DFT results

Ag4 Ti1 (No. 87)
functional: r2SCAN meta-GGA
maximum on-site magnetic moment: 1.01 μ_B
magnetic polarization J: 0.00 T
magnitude of the spin polarization at the Fermi level: 0.00 %
energy by which FM order is favored over the best competing order: -65 meV per magnetic atom